DFT results

Within r2SCAN molecular dynamics, one impact of a neutral 25 eV Ne atom on GaN(0001), with three Cl for every four top Ga atoms (incident along the normal, on a line that passes 1.42 Å from Cl 1.8 Å above the top and 0.16 Å from Ga 0.1 Å below the top, slab at 0 K) (remark: one trajectory, not a mean) is found to have an energy of the most energetic Cl recoil in the target of 3.51 eV.